Cs₂NpBr₄Cl₂ [C2/m]
functional: r²SCAN+U
mean Bader charge on cesium atoms: 0.88 e
mean Bader charge on neptunium atoms: 2.23 e
mean Bader charge on bromine atoms: -0.66 e
mean Bader charge on chlorine atoms: -0.68 e